Crystal & Space group & Theory & Imaginary part of the interband dielectric function at 3 eV & Imaginary part of the interband dielectric function at 5 eV \\
\hline
cubic AgPtY$_{2}$ & Fm$\bar{3}$m & DFT (r2SCAN) & 4.9 & 9.8 \\